According to r²SCAN+rVV10 shifted to the HSE06 gap, In2GaF5 (C2/c) has a n(589 nm) for E ⊥ bc of 1.98, a refractive index n_b at 589 nm of 2.07 and a refractive index at 589 nm for light polarized along c of 2.29.
According to r²SCAN+rVV10 shifted to the HSE06 gap, C4H16B5NO11 (P1) has a 589 nm refractive index along an indicatrix axis inclined at 36° to a of 1.48, a refractive index at 589 nm at 19° to the c axis of 1.49 and a RI at 589 nm (vibration direction 52° from b) of 1.53.
At the r²SCAN+rVV10 shifted to the HSE06 gap level, C4H12O3P2 (C2/c) shows a refractive index at 589 nm at 8° to the c axis of 1.58, a refractive index n_b at 589 nm of 1.60 and a refractive index at 589 nm nearly normal to the bc plane of 1.60.
At the r²SCAN shifted to the HSE06 gap + spin-orbit coupling level, PbIBr (Pnma) shows a refractive index for 589 nm light polarised parallel to the a-axis of 2.90, a refractive index n_b at 589 nm of 3.11 and a refractive index at 589 nm for light polarized along c of 2.84.
At the r²SCAN shifted to the HSE06 gap level, Fr3(SO4)2 (C2/m) shows a refractive index at 589 nm at 18° to the c axis of 1.43, a refractive index n_b at 589 nm of 1.64 and a 589 nm refractive index along an indicatrix axis inclined at 45° to a of 1.71.
According to r²SCAN+rVV10 shifted to the HSE06 gap, CeHICl (P6_3mc) has a n(E ⊥ c) at 589 nm of 1.98 and a refractive index at 589 nm for light polarized along c of 1.92.
At the r²SCAN+rVV10 shifted to the HSE06 gap level, Ba2GeBi2 (P21/c) shows a refractive index at 589 nm nearly normal to the bc plane of 3.45, a refractive index at 589 nm at 4° to the c axis of 3.48 and a refractive index n_b at 589 nm of 3.60.
According to r²SCAN+rVV10 shifted to the HSE06 gap, Cs2CuCdCl6 (I4/mmm) has a n(E ⊥ c) at 589 nm of 2.09 and a refractive index at 589 nm for light polarized along c of 1.88.
At the r²SCAN shifted to the HSE06 gap level, K3CdF7 (Cm) shows a 589 nm refractive index along an indicatrix axis inclined at 10° to a of 1.39, a refractive index n_b at 589 nm of 1.39 and a refractive index at 589 nm at 50° to the c axis of 1.65.
At the r²SCAN shifted to the HSE06 gap + spin-orbit coupling level, Rb2TlZnCl5 (I4/mcm) shows a n(E ⊥ c) at 589 nm of 1.78 and a refractive index at 589 nm for light polarized along c of 1.82.
According to r²SCAN+U shifted to the HSE06 gap, Sr2Co2O5 (Cm) has a refractive index at 589 nm at 4° to the c axis of 2.08, a refractive index at 589 nm nearly normal to the bc plane of 2.19 and a refractive index n_b at 589 nm of 2.22.
At the r²SCAN shifted to the HSE06 gap level, Mg2TiSnO6 (R3) shows a n(E ⊥ c) at 589 nm of 2.05 and a refractive index at 589 nm for light polarized along c of 2.00.